DFT results

r2SCAN predicts that K$_2$MgGeSe$_4$ (#121) has a mean electron effective mass of 0.58 electron masses.
rVV10 predicts that YInS$_3$ (#36) has a mean electron effective mass of 0.33 electron masses.
r2SCAN gives CsCdHgGaSe$_4$ (#5) a mean electron effective mass of 0.24 electron masses.
PBEsol predicts that RbTaO3 (R-3) (remark: doubtful: two programs disagree under PBEsol) has a mean electron effective mass of 1.47 electron masses.
HSE06 predicts that Sc$_4$InAl$_3$N$_8$ (#160) has a mean electron effective mass of 0.44 electron masses.
HSE06+D3(BJ) predicts that LuScCCl$_2$ (#10) has a mean electron effective mass of 0.55 electron masses.
TASK gives ZnCd$_4$S$_2$Se$_3$ (#44) a mean electron effective mass of 0.18 electron masses.
AM05 predicts that Cd$_3$In$_2$GaP$_3$Se$_3$ (#8) has a mean electron effective mass of 0.06 electron masses.
r²SCAN+D3(BJ) predicts that CaThI$_4$Br$_2$ (#5) has a mean electron effective mass of 1.69 electron masses.
r²SCAN+D3(BJ) predicts that Al$_2$Ga$_2$TeSe$_2$S (#6) (remark: doubtful) has a mean electron effective mass of 0.39 electron masses.
r2SCAN predicts that Sc$_2$GaAl$_3$P$_6$ (#157) has a mean electron effective mass of 1.33 electron masses.
PBEsol+D3 predicts that Mg$_3$Zn$_4$S$_5$Se$_2$ (#160) has a mean electron effective mass of 0.19 electron masses.
PBEsol gives Rb$_2$HgSe$_2$ (#139) a mean electron effective mass of 0.38 electron masses.
r²SCAN+D3(BJ) gives CdZn$_3$Te$_2$S$_2$ (#38) a mean electron effective mass of 0.15 electron masses.
r²SCAN+D3(BJ) predicts that Rb2LuScS4 (P-3m1) has a mean electron effective mass of 0.78 electron masses.
PBEsol gives PbB$_2$SiO$_6$ (#148) a mean electron effective mass of 1.28 electron masses.
MS0 predicts that Ba$_2$Bi$_2$O$_2$Te$_2$S (#12) (remark: doubtful) has a mean electron effective mass of 0.27 electron masses.
AM05 predicts that Na$_2$LuScSeS$_3$ (#6) (remark: doubtful) has a mean electron effective mass of 0.62 electron masses.
PBEsol predicts that Cd$_4$MgS$_4$Se (#160) has a mean electron effective mass of 0.12 electron masses.
PBEsol gives ordered Cd$_{0.875}$Zn$_{0.125}$Se (#156) a mean electron effective mass of 0.06 electron masses.
PBEsol gives cubic perovskite yttrium monoaluminate a mean electron effective mass of 0.45 electron masses.
GFN1-xTB (tight binding) gives ordered Ge$_{0.2}$Si$_{0.8}$C (#44) a mean electron effective mass of 0.41 electron masses.
HSE06 predicts that AgMg$_2$BO$_4$ (#121) has a mean electron effective mass of 0.38 electron masses.
r2SCAN predicts that Rb$_2$NaAlF$_6$ (#225) (in the unit cell of K$_2$NaAlF$_6$) has a mean electron effective mass of 0.48 electron masses.